When melt-quenched amorphous Fe$_{50}$B$_{25}$Ni$_{25}$ is calculated with r2SCAN (remark: a learned potential made the glass), the constant-volume specific heat (harmonic approximation, 100 K) is 0.233 kJ/(kg K), the constant-volume specific heat (harmonic approximation, 150 K) is 0.334 kJ/(kg K), the constant-volume specific heat (harmonic approximation, 200 K) is 0.397 kJ/(kg K), the constant-volume specific heat (harmonic approximation, 250 K) is 0.438 kJ/(kg K), the constant-volume specific heat (harmonic approximation, 300 K) is 0.465 kJ/(kg K) and the constant-volume specific heat (harmonic approximation, 400 K) is 0.498 kJ/(kg K).
When glassy Ga$_2$O$_3$–SnO$_2$–In$_2$O$_3$–ZnO (25 mol% Ga$_2$O$_3$, 33.3 mol% SnO$_2$, 13.9 mol% In$_2$O$_3$, 27.8 mol% ZnO) is calculated with r2SCAN+rVV10 (remark: a learned potential made the glass), the constant-volume specific heat (harmonic approximation, 500 K) is 0.495 kJ/(kg K) and the constant-volume specific heat (harmonic approximation, 600 K) is 0.510 kJ/(kg K).
When glassy Si$_{0.87}$B$_{0.13}$O$_{1.16}$N$_{0.52}$ is calculated with r2SCAN+rVV10 (remark: a learned potential made the glass; the cells have voids), the constant-volume specific heat (harmonic approximation, 500 K) is 0.991 kJ/(kg K) and the constant-volume specific heat (harmonic approximation, 600 K) is 1.06 kJ/(kg K).
When glassy Ge$_{31}$As$_{31}$S$_{38}$ (at.%) is calculated with r2SCAN+rVV10 (remark: a learned potential made the glass), the constant-volume specific heat (harmonic approximation, 500 K) is 0.417 kJ/(kg K) and the constant-volume specific heat (harmonic approximation, 600 K) is 0.421 kJ/(kg K).
We ran r2SCAN+rVV10 on amorphous Si64C36 at 2.618 g/cm³ (remark: a learned potential made the glass) and found that its constant-volume specific heat (harmonic approximation, 100 K) is 0.213 kJ/(kg K), its constant-volume specific heat (harmonic approximation, 150 K) is 0.388 kJ/(kg K), its constant-volume specific heat (harmonic approximation, 200 K) is 0.538 kJ/(kg K), its constant-volume specific heat (harmonic approximation, 250 K) is 0.657 kJ/(kg K), its constant-volume specific heat (harmonic approximation, 300 K) is 0.749 kJ/(kg K) and its constant-volume specific heat (harmonic approximation, 400 K) is 0.873 kJ/(kg K).
When amorphous Co64B15Fe12Zr9 is calculated with r2SCAN (remark: a learned potential made the glass), the constant-volume specific heat (harmonic approximation, 100 K) is 0.227 kJ/(kg K), the constant-volume specific heat (harmonic approximation, 150 K) is 0.312 kJ/(kg K), the constant-volume specific heat (harmonic approximation, 200 K) is 0.360 kJ/(kg K), the constant-volume specific heat (harmonic approximation, 250 K) is 0.389 kJ/(kg K), the constant-volume specific heat (harmonic approximation, 300 K) is 0.407 kJ/(kg K) and the constant-volume specific heat (harmonic approximation, 400 K) is 0.428 kJ/(kg K).
When glassy Si$_{0.59}$Al$_{0.41}$O$_{0.57}$N$_{0.82}$ is calculated with r2SCAN+rVV10 (remark: a learned potential made the glass), the constant-volume specific heat (harmonic approximation, 500 K) is 0.979 kJ/(kg K) and the constant-volume specific heat (harmonic approximation, 600 K) is 1.04 kJ/(kg K).
When glassy Ge$_{20}$Sb$_{22}$Se$_{43}$S$_{15}$ (at.%) is calculated with r2SCAN+rVV10 (remark: a learned potential made the glass), the constant-volume specific heat (harmonic approximation, 500 K) is 0.305 kJ/(kg K) and the constant-volume specific heat (harmonic approximation, 600 K) is 0.307 kJ/(kg K).
When glassy Ga$_2$O$_3$-In$_2$O$_3$-ZnO (molar ratio 46.7:40.2:13.1) is calculated with r2SCAN+rVV10 (remark: a learned potential made the glass), the constant-volume specific heat (harmonic approximation, 500 K) is 0.492 kJ/(kg K) and the constant-volume specific heat (harmonic approximation, 600 K) is 0.508 kJ/(kg K).
When glassy In$_2$O$_3$-Ga$_2$O$_3$ (molar ratio 61:39) is calculated with r2SCAN+rVV10 (remark: a learned potential made the glass), the constant-volume specific heat (harmonic approximation, 100 K) is 0.177 kJ/(kg K), the constant-volume specific heat (harmonic approximation, 150 K) is 0.258 kJ/(kg K), the constant-volume specific heat (harmonic approximation, 200 K) is 0.320 kJ/(kg K), the constant-volume specific heat (harmonic approximation, 250 K) is 0.366 kJ/(kg K), the constant-volume specific heat (harmonic approximation, 300 K) is 0.399 kJ/(kg K) and the constant-volume specific heat (harmonic approximation, 400 K) is 0.441 kJ/(kg K).
We ran r2SCAN on melt-quenched amorphous Fe$_{40}$Ni$_{39}$Hf$_{11}$B$_{10}$ (at.%) (remark: a learned potential made the glass) and found that its constant-volume specific heat (harmonic approximation, 100 K) is 0.202 kJ/(kg K), its constant-volume specific heat (harmonic approximation, 150 K) is 0.269 kJ/(kg K), its constant-volume specific heat (harmonic approximation, 200 K) is 0.305 kJ/(kg K), its constant-volume specific heat (harmonic approximation, 250 K) is 0.327 kJ/(kg K), its constant-volume specific heat (harmonic approximation, 300 K) is 0.340 kJ/(kg K) and its constant-volume specific heat (harmonic approximation, 400 K) is 0.355 kJ/(kg K).
When amorphous Ta77Ti16Nb7 oxide is calculated with r2SCAN+rVV10 (remark: a learned potential made the glass), the constant-volume specific heat (harmonic approximation, 500 K) is 0.390 kJ/(kg K) and the constant-volume specific heat (harmonic approximation, 600 K) is 0.405 kJ/(kg K).
When glassy SiO$_2$–GeO$_2$–B$_2$O$_3$–La$_2$O$_3$ (72.2 mol% SiO$_2$, 16.7 mol% GeO$_2$, 6.1 mol% B$_2$O$_3$, 5 mol% La$_2$O$_3$) is calculated with r2SCAN+rVV10 (remark: a learned potential made the glass), the constant-volume specific heat (harmonic approximation, 100 K) is 0.241 kJ/(kg K), the constant-volume specific heat (harmonic approximation, 150 K) is 0.360 kJ/(kg K), the constant-volume specific heat (harmonic approximation, 200 K) is 0.458 kJ/(kg K), the constant-volume specific heat (harmonic approximation, 250 K) is 0.540 kJ/(kg K), the constant-volume specific heat (harmonic approximation, 300 K) is 0.608 kJ/(kg K) and the constant-volume specific heat (harmonic approximation, 400 K) is 0.713 kJ/(kg K).
We ran r2SCAN+rVV10 on amorphous Si59N36H5 at 2.569 g/cm³ (remark: a learned potential made the glass) and found that its constant-volume specific heat (harmonic approximation, 500 K) is 0.938 kJ/(kg K) and its constant-volume specific heat (harmonic approximation, 600 K) is 0.990 kJ/(kg K).
We ran r2SCAN+rVV10 on glassy Hf$_{0.51}$Al$_{0.49}$O$_{1.46}$N$_{0.2}$ (remark: a learned potential made the glass) and found that its constant-volume specific heat (harmonic approximation, 100 K) is 0.130 kJ/(kg K), its constant-volume specific heat (harmonic approximation, 150 K) is 0.205 kJ/(kg K), its constant-volume specific heat (harmonic approximation, 200 K) is 0.269 kJ/(kg K), its constant-volume specific heat (harmonic approximation, 250 K) is 0.319 kJ/(kg K), its constant-volume specific heat (harmonic approximation, 300 K) is 0.358 kJ/(kg K) and its constant-volume specific heat (harmonic approximation, 400 K) is 0.409 kJ/(kg K).
When glassy Ge$_{21}$As$_{28}$Te$_{29}$Se$_{22}$ (at.%) is calculated with r2SCAN+rVV10 (remark: a learned potential made the glass), the constant-volume specific heat (harmonic approximation, 100 K) is 0.198 kJ/(kg K), the constant-volume specific heat (harmonic approximation, 150 K) is 0.233 kJ/(kg K), the constant-volume specific heat (harmonic approximation, 200 K) is 0.249 kJ/(kg K), the constant-volume specific heat (harmonic approximation, 250 K) is 0.258 kJ/(kg K), the constant-volume specific heat (harmonic approximation, 300 K) is 0.263 kJ/(kg K) and the constant-volume specific heat (harmonic approximation, 400 K) is 0.268 kJ/(kg K).
We ran r2SCAN+rVV10 on glassy Bi$_2$O$_3$–La$_2$O$_3$–WO$_3$–TeO$_2$ (31.8 mol% Bi$_2$O$_3$, 23.3 mol% La$_2$O$_3$, 29.5 mol% WO$_3$, 15.5 mol% TeO$_2$) (remark: a learned potential made the glass) and found that its constant-volume specific heat (harmonic approximation, 500 K) is 0.316 kJ/(kg K) and its constant-volume specific heat (harmonic approximation, 600 K) is 0.324 kJ/(kg K).
We ran r2SCAN+rVV10 on glassy Ga$_2$O$_3$-In$_2$O$_3$-ZnO (molar ratio 40.9:40.9:18.2) (remark: a learned potential made the glass) and found that its constant-volume specific heat (harmonic approximation, 500 K) is 0.488 kJ/(kg K) and its constant-volume specific heat (harmonic approximation, 600 K) is 0.503 kJ/(kg K).
We ran r2SCAN+rVV10 on glassy SiO$_2$-TiO$_2$ (molar ratio 84:16) (remark: a learned potential made the glass) and found that its constant-volume specific heat (harmonic approximation, 500 K) is 0.937 kJ/(kg K) and its constant-volume specific heat (harmonic approximation, 600 K) is 0.997 kJ/(kg K).
When melt-quenched amorphous W$_{80}$Mo$_{20}$ is calculated with r2SCAN (remark: a learned potential made the glass; some cells are partly ordered), the constant-volume specific heat (harmonic approximation, 500 K) is 0.148 kJ/(kg K) and the constant-volume specific heat (harmonic approximation, 600 K) is 0.148 kJ/(kg K).
We ran r2SCAN+rVV10 on glassy In$_2$O$_3$-ZnO (molar ratio 48.1:51.9) (remark: a learned potential made the glass) and found that its constant-volume specific heat (harmonic approximation, 100 K) is 0.184 kJ/(kg K), its constant-volume specific heat (harmonic approximation, 150 K) is 0.263 kJ/(kg K), its constant-volume specific heat (harmonic approximation, 200 K) is 0.322 kJ/(kg K), its constant-volume specific heat (harmonic approximation, 250 K) is 0.364 kJ/(kg K), its constant-volume specific heat (harmonic approximation, 300 K) is 0.393 kJ/(kg K) and its constant-volume specific heat (harmonic approximation, 400 K) is 0.429 kJ/(kg K).
When amorphous Mo57N24Zn19 is calculated with r2SCAN (remark: a learned potential made the glass), the constant-volume specific heat (harmonic approximation, 500 K) is 0.333 kJ/(kg K) and the constant-volume specific heat (harmonic approximation, 600 K) is 0.339 kJ/(kg K).
When glassy Si$_{0.73}$Al$_{0.27}$O$_{1.33}$N$_{0.35}$ is calculated with r2SCAN+rVV10 (remark: a learned potential made the glass), the constant-volume specific heat (harmonic approximation, 100 K) is 0.233 kJ/(kg K), the constant-volume specific heat (harmonic approximation, 150 K) is 0.389 kJ/(kg K), the constant-volume specific heat (harmonic approximation, 200 K) is 0.525 kJ/(kg K), the constant-volume specific heat (harmonic approximation, 250 K) is 0.640 kJ/(kg K), the constant-volume specific heat (harmonic approximation, 300 K) is 0.737 kJ/(kg K) and the constant-volume specific heat (harmonic approximation, 400 K) is 0.881 kJ/(kg K).
When glassy SiO$_2$-GeO$_2$ (molar ratio 90:10) is calculated with r2SCAN+rVV10 (remark: a learned potential made the glass), the constant-volume specific heat (harmonic approximation, 500 K) is 0.911 kJ/(kg K) and the constant-volume specific heat (harmonic approximation, 600 K) is 0.971 kJ/(kg K).